crystal, symmetry, system, expt., functional, result
Al5P2As3, I-4m2, +1% biaxial strain in the (110) plane, -, DFT (r2SCAN), "energy relative to the unstrained cell 1.704 meV/atom; mean in-plane stress, positive in tension 1.232 GPa"
rhombohedral Sr₂Au₃Ge, R-3m, -1.5% (0001) biaxial strain, -, HISS, "density of states within about 0.2 eV of the Fermi level 0.404 states/eV per atom; energy relative to the unstrained cell 1.789 meV/atom; mean in-plane stress, positive in tension -0.859 GPa"
chalcopyrite CuGaTe₂, -, -, band gap 1.23 eV (chalcopyrite), SOGGA, calculated band gap 0.43 eV
trigonal GeVAsO₆, P312, -, -, r2SCAN+rVV10, volume 10.8 Å³ per atom